{"formula": "Ba3PtO4", "sg": "R-3c", "xc": "DFT (r2SCAN)", "atomic volume [Å3/atom]": 19.1}